SrCuMn2O5 (space group P2/c) by r²SCAN+U → atomic volume 11.5 Å³ per atom
Gd16O21 (space group R3) by r2SCAN meta-GGA → atomic volume 17.1 Å³ per atom